DFT results

* bare β-Si3N4(0001), Zr atom (bonded to 3 N and C, and to 3 N of the surface) of intact adsorbed ZrCp(NMe2)3, coverage 0.67 per nm²: r2SCAN+rVV10 (remark: the surface is metastable, as it has a lower form; partly dissociated, with a bond stretched by over 18%) shortest bond length Zr-N 2.36 Å, longest bond length Zr-N 2.45 Å, bond length Zr-C 2.54 Å, shortest bond length Zr-N (to the surface) 2.31 Å, longest bond length Zr-N (to the surface) 2.39 Å, height above the adsorbate-free surface's top heavy atom 1.0 Å